O vacancy in the vicinity of the a-InGa3Zn2O8/a-HfO2 interface (2.0 Å into the amorphous HfO2 from interface 2, total charge +1, reaction: H in the O vacancy → the vacancy + H on a nearby anion) was studied in DFT-r2SCAN (remark: one path at one site in one model; may include a change elsewhere in the stack; the products have a lower arrangement; only H's modes are counted; not checked against measurements), where its ZPE correction to the forward barrier (H) equals -0.066 eV, its change in forward barrier height due to zero-point energy, deuterated equals -0.047 eV, its zero-point energy correction to the reverse barrier for hydrogen equals -0.173 eV, its ΔZPE‡_rev (D) equals -0.122 eV, its zero-point energy contribution to ΔE of reaction, with hydrogen equals 0.107 eV and its change in reaction energy due to zero-point energy, deuterated equals 0.075 eV.